First-principles data

Within a mean-field microkinetic model on RPBE//rev-vdW-DF2 (worse than guessing on published processes), the Pt(CH3)2(CO)2/Si2H6 thermal ALD process for PtSi on Si-terminated PtSi(011) (b < a < c) (doses: 10 Pa for 2 s then 100 Pa for 10 s, with 5 s purges) (remark: this model missed its lab check; growth from the precursor alone may be false; the model has no sink for the precursor's carbon, so any that stays limits growth; saturation is unsure, as dense layers rebuild the surface; no growth of PtSi, with solid SiC favoured; that may be false, as this functional puts deposition too far uphill) is found to have a net Pt gain per ALD cycle at a substrate temperature of 100 °C of 0.00 atoms/nm² and a net Si gain per ALD cycle at a substrate temperature of 100 °C of 0.00 atoms/nm².